Computed values

Li4Ca2MgSi2N6 (space group C2/m, #12), point defect Bi_Si, 1 of 4 replaced
functional: DFT-HSE06
remark: doubtful: it includes the strain energy of another functional's geometry
substitutional energy: 8.06 eV

MgZr3N (space group Cmcm), Mo substituting for Zr (15-fold site), 1 in 18
functional: DFT-HSE06
substitutional energy: 1.57 eV